Calculated properties

As1 Nb2 P5 Ta2 V2 (Cm); DFT-PBEsol; D(E) averaged from about 0.4 eV below to about 0.4 eV above EF: 0.315 states/eV per atom; energy relative to the composition-weighted average of Ta₂Nb₄AsP₅ and Ta₂V₄AsP₅ in their Cm forms: 13.59 meV/atom
Cu1 Ge1 La2 (Fm3̄m); DFT-HSE06; lowest optical-branch frequency at the BZ center (negative for an imaginary mode): 68.99 cm^-1
Cd1 S3 Te2 Zn4 (R3m), at a pressure of 4 GPa; DFT-HSE06; theoretical direct gap Eg,dir: 1.355 eV
A15 Nb₃Sb; MS1; D(E) averaged from about 0.4 eV below to about 0.4 eV above EF: 0.695 states/eV per atom
InGa5N5Sb (P3m1); DFT-r2SCAN (remark: without LO-TO splitting); highest-frequency Γ mode without LO–TO splitting: 736 cm^-1
Cu3 Ir2 Pt1 (P6̄m2); DFT (LDA); theoretical energy band gap: 0.00 eV
dicobalt silicide (P6̄2m); DFT (LDA); net spin moment: 0.50 μB per atom
Cu3 In3 Se8 Si1 (P4̄); RS-DDH; theoretical direct gap Eg,dir: 1.317 eV